{"compound": "LaAg2InO4", "space_group": "P-3m1", "method": "hybrid DFT (HSE06)", "atomic volume [A^3/atom]": 17.2}
{"compound": "Mg2BeS3", "space_group": "Cc", "system": "+3% shear deformation between [010] and [001]", "method": "optB86b-vdW", "calculated energy gap [eV]": 3.35}
{"compound": "K2GaF5", "space_group": "P4/mmm", "method": "r2SCAN+D3(BJ)-ATM", "static dielectric constant ε_0": 5.9}
{"compound": "Ba2As2O7", "space_group": "Imma", "method": "r2SCAN+D3(BJ)", "hole effective mass (harmonic mean over directions) [m₀]": 1.458}
{"compound": "PbO2", "space_group": "C2/m", "system": "+3% uniaxial strain along [010], other dimensions held", "method": "DFT (r2SCAN)", "lowest zone-center optical phonon frequency (negative if imaginary) [cm-1]": 74.02}
{"compound": "zirconium monogermanide (ZrGe)", "space_group": "Cmcm", "method": "PET-OMat-S (machine-learned potential)", "remark": "without LO-TO splitting", "highest optical phonon frequency at Γ [cm-1]": 244}
{"compound": "Pd2Cd3", "space_group": "P-3m1", "method": "DFT (r2SCAN)", "lowest zone-center optical phonon frequency (negative if imaginary) [cm-1]": 82.26}
{"compound": "CdHgS2", "space_group": "P3m1", "system": "+1.2% biaxial strain in the (0001) plane", "method": "DFT (PBEsol)", "a [Å]": 4.200, "c [Å]": 6.675, "ρ_calc [g/cm³]": 6.142, "mean NN distance [Å]": 2.546, "shortest S–neighbor distance in the first coordination shell [Å]": 2.541, "distance from sulfur to the furthest atom in its first coordination sphere [Å]": 2.564}
{"compound": "W", "space_group": "Pm-3n", "system": "+1% uniaxial strain along [110], other dimensions held", "method": "DFT (r2SCAN)", "mean NN distance [Å]": 2.608, "shortest W–neighbor distance in the first coordination shell [Å]": 2.527, "distance from tungsten to the furthest atom in its first coordination sphere [Å]": 3.117}
{"compound": "TiCuZn", "space_group": "P63/mmc", "method": "TM", "calculated energy gap [eV]": 0.00}
{"compound": "Fr2NaTlF6", "space_group": "Fm-3m", "method": "DFT (r2SCAN)", "lowest zone-center optical phonon frequency (negative if imaginary) [cm-1]": 57.52}
{"compound": "In3GaP3As", "space_group": "Cm", "system": "with the lattice vectors of In3GaP3Sb", "method": "DFT (PBEsol)", "lowest zone-center optical phonon frequency (negative if imaginary) [cm-1]": 51.68}